First-principles data

r2SCAN gives magnesium scandium selenide [I-42d] a mn* parallel to the (001) plane of 1.4 m₀ and a c-axis electron effective mass of 0.56 m₀.

r²SCAN+rVV10 predicts that GaPuCl5 [C2/c] has an energy above the convex hull of 245 meV/atom, a cohesion energy of 3.63 eV/atom, a ρ_calc of 3.85 g/cm^3 and an energy of formation including the spin-orbit interaction of -1.707 eV/atom.

r2SCAN gives LaAuGa2 [Cmcm] an Im ε_inter at ħω = 0.5 eV of 23, an Im ε_inter at ħω = 0.75 eV of 26, an Im ε_inter at ħω = 1 eV of 58, an Im ε_inter at ħω = 1.25 eV of 39, an Im ε_inter at ħω = 1.5 eV of 28 and an Im ε_inter at ħω = 2 eV of 28.

r2SCAN predicts that CrFeP2 [Pmc21] has a shear elastic modulus of 130 GPa, an E-modulus of 302 GPa, a Poisson's ratio of 0.16, a ρ_calc of 5.87 g/cm^3, a bulk modulus −V(∂P/∂V) of 146 GPa and a universal elastic anisotropy index of 0.18.

r²SCAN+rVV10 predicts that FrGdSe2 [R-3m] has a magnetization M of 0.00 μB/atom.

r2SCAN predicts that Ta4Pt5Zn [P4/mmm] has a C11 of 466 GPa, a C12 of 108 GPa, a C13 of 170 GPa, a C33 of 393 GPa, a C44 of 141 GPa and a C66 of 58.3 GPa.

r2SCAN gives Ba2Mn2PuN6 [R-3m] a largest local spin moment inside an integration sphere of 3.52 μB.

r2SCAN gives Pd2PoO4 [I41/a] a formation energy per atom of -0.78 eV/atom.

r2SCAN predicts that Ca5Pd2Au [I4/mcm] has a ratio of absorption cross-section to particle volume for a small sphere suspended in water at wavelengths of 400 to 700 nm of 39 μm²/μm³ and a ratio of absorption cross-section to particle volume for a small sphere suspended in water at wavelengths of 700 to 1350 nm of 6.5 μm²/μm³.

r²SCAN+U gives MnVF4 [Cmmm] a Nv at 300 K of 1.4e+21 cm⁻³, an energy separation to the next valence band of the same spin of 0.15 eV and a depth of the opposite-spin valence-band top below the VBM of 2.07 eV.

r²SCAN+rVV10 shifted to the HSE06 gap predicts that C4H6MnN6O3 [P2_1/c] has a long-wavelength refractive index of 1.67, an electronic contribution to the dielectric constant of 2.80, an optical constant n at 589 nm of 1.70, a birefringence in the long-wavelength limit of 0.240, a birefringence Δn at 589 nm of 0.256 and a Vd of 40.

r²SCAN+rVV10 predicts that Li2ZnSnTe4 [Pc] has an EFG Vzz (Zn) of -0.73 ×10²¹ V/m², an electric field gradient asymmetry η at the zinc nucleus of 0.58, a Zn quadrupolar coupling constant CQ (absolute value) of 2.16 MHz, a position of the highest-frequency peak in the zinc NQR spectrum of 0.614 MHz, an EFG Vzz (Sn) of 0.99 ×10²¹ V/m² and an electric field gradient asymmetry η at the tin nucleus of 0.25.

r²SCAN+rVV10 predicts that Cs3Tm3PuS8 [R-3m] has an EFG Vzz (Cs) of -16.0 ×10²¹ V/m², an electric field gradient asymmetry η at the cesium nucleus of 0.48, a Cs quadrupolar coupling constant CQ (absolute value) of 1.32 MHz and a position of the highest-frequency peak in the cesium NQR spectrum of 0.277 MHz.

r²SCAN+U predicts that Cu2Fe2Ge4O13 [P2_1/m] has a C44 of 40.8 GPa, a C55 of 51.0 GPa, a C66 of 41.9 GPa, a C15 of 9.2 GPa, a C25 of 10.0 GPa and a C35 of 10.7 GPa.

r2SCAN gives RbLu2CuSe3S [Cmcm] a Lu quadrupolar coupling constant CQ (absolute value) of 180 MHz, a position of the highest-frequency peak in the lutetium NQR spectrum of 38.6 MHz, an EFG Vzz (Cu) of -3.37 ×10²¹ V/m², an electric field gradient asymmetry η at the copper nucleus of 0.95, a Cu quadrupolar coupling constant CQ (absolute value) of 17.9 MHz and a position of the highest-frequency peak in the copper NQR spectrum of 10.2 MHz.

r2SCAN predicts that Zr2Ni7 [C2/m] has a mean Bader effective charge QB of Zr of 1.63 e and a mean Bader effective charge QB of Ni of -0.47 e.

r²SCAN+U predicts that CaPuO2(SeO3)2 [P-1] has a formation energy per atom of -2.04 eV/atom.

r2SCAN gives CaYPd [C2/m] a shear elastic modulus of 14.3 GPa, an E-modulus of 38.9 GPa, a Poisson's ratio of 0.37, a ρ_calc of 4.39 g/cm^3, a bulk modulus −V(∂P/∂V) of 47.6 GPa and a universal elastic anisotropy index of 2.5.

r2SCAN gives Fe5Sn [P-3m1] an unscreened plasma energy of the conduction electrons of 5.48 eV, a smallest principal value of unscreened ħω_p of 5.17 eV, a lowest plasmon energy of 15.44 eV, a Q_LSP (−ε′/ε″) at 633 nm of 0.26, a solar-weighted absorptance of an optically thick sample of 39 % and a daylight transmittance of a 10 nm film of 29 %.

r2SCAN predicts that TaNb5Ru6 [Cmmm] has an Im ε_inter at ħω = 3 eV of 30 and an Im ε_inter at ħω = 5 eV of 17.

r²SCAN+U+rVV10 predicts that KCoNpCl6 [P312] has a theoretical VBM–CBM gap of 1.16 eV.

r²SCAN+rVV10 predicts that C4H6NiS6 [P2_1/c] has a DOS effective mass md* of the conduction band of 3.5 m₀, a conduction-band effective DOS at 300 K of 1.6e+20 cm⁻³, a gap to the next-higher conduction band of 0.00 eV, an effective hole mass of 2.7 m₀, an effective hole mass for density of states calculations of 3.5 m₀ and a Nv at 300 K of 1.7e+20 cm⁻³.

r²SCAN+U+rVV10 shifted to the HSE06 gap predicts that MnIn2Cl4 [Pbam] has a RI at 589 nm (along a) of 2.29, a RI at 589 nm (along b) of 2.31 and a RI at 589 nm (along c) of 2.59.

r2SCAN gives YAu6In2 [C2/m] an In 5p PDOS per atom integrated over occupied states of 2.4 and a band center ε_5p − EF of occupied In states of -3.98 eV.

r2SCAN gives Pd4Au5Zn2 [P2/m] an Im ε_inter at ħω = 3 eV of 10 and an Im ε_inter at ħω = 5 eV of 5.3.

r²SCAN+rVV10 predicts that C12H12NaO12Yb [C222_1] has a formation energy per atom of -0.95 eV/atom.

r2SCAN predicts that Ag5Al4 [P-1] has an Ag 4d PDOS at EF (states/eV/Ag atom) of 0.034 and an Al 3p PDOS at EF (states/eV/Al atom) of 0.22.

r2SCAN gives LaNbSn3 [P6_3/mmc] a position of the reflectivity dip of 620 nm and a reflectance at the dip minimum of 52 %.

r2SCAN predicts that Ca2RhPd3Ga4 [P-4m2] has a Ga 4p PDOS per atom integrated over occupied states of 2.3 and a band center ε_4p − EF of occupied Ga states of -2.98 eV.

r2SCAN predicts that Y3Ga4Al7 [C2/m] has a ratio of absorption cross-section to particle volume for a small sphere suspended in water at wavelengths of 400 to 700 nm of 10 μm²/μm³ and a ratio of absorption cross-section to particle volume for a small sphere suspended in water at wavelengths of 700 to 1350 nm of 3.4 μm²/μm³.

r²SCAN+rVV10 predicts that PbAlBrCl4 [C2/m] has a mean Bader effective charge QB of Pb of 1.28 e, a mean Bader effective charge QB of Al of 2.46 e, a mean Bader effective charge QB of Br of -0.54 e and a mean Bader effective charge QB of Cl of -0.80 e.

r2SCAN predicts that La2Mg4NiIr [Amm2] has an incompressibility of 59 GPa.